PBEsol gives Ru2Cu2Zn3Cd (space group Fmmm) (+1% biaxial strain in the (001) plane) a near-Fermi-level density of states (DOS, window half-width ≈ 0.2 eV) of 0.442 states/eV per atom, an E_strain of 2.308 meV atom⁻¹ and a direction-averaged in-plane stress σip (positive for tension) of 2.549 GPa.